{"compound": "CrPt2", "space_group": "Cm", "method": "DFT-PBEsol", "remark": "doubtful", "N(E) within ~0.2 eV of EF [states/eV per atom]": 1.149, "electron spin polarization in an energy window around EF [%]": 0.92, "largest local spin magnetic moment μ_spin [Bohr magnetons]": 2.336}
{"compound": "AuCu2Mg", "space_group": "I-4m2", "method": "PET-MAD-S 1.6 (machine-learned potential)", "elastic modulus C44 [GPa]": 65.47, "Poisson's ratio (Voigt–Reuss–Hill average)": 0.343}
{"compound": "Ba2SrSn2O7", "space_group": "I4/mmm", "method": "MS2", "remark": "doubtful: it includes the strain energy of another functional's geometry", "formation energy from the elements [eV atom⁻¹]": -2.54}
{"compound": "Ga5AlP2Sb4", "space_group": "C2", "system": "-1.6% biaxial strain in the (001) plane", "method": "DFT-PBEsol", "electron effective mass m* [mₑ]": 0.07}
{"compound": "AgPd2Zn", "space_group": "Fm-3m", "method": "DFT-r2SCAN", "N(E) within ~0.2 eV of EF [states/eV per atom]": 0.193}
{"compound": "GaAl5P4As2", "space_group": "Cm", "system": "-1% biaxial strain in the (001) plane", "method": "DFT-PBEsol", "electron effective mass m* [mₑ]": 0.40}
{"compound": "ScNbNi4Al2", "space_group": "P-6m2", "method": "DFT-r2SCAN", "density [g cm⁻³]": 6.377, "average nearest-neighbor distance ⟨dNN⟩ [Å]": 2.472, "lattice constant a [Å]": 4.038, "c lattice constant [Å]": 7.865, "average distance from the Nb site to its 8 nearest neighbors [Å]": 2.616}
{"compound": "Rh3PtCu4", "space_group": "P2/m", "system": "at 12 GPa", "method": "DFT-PBEsol", "atomic volume [Å³/atom]": 12.2}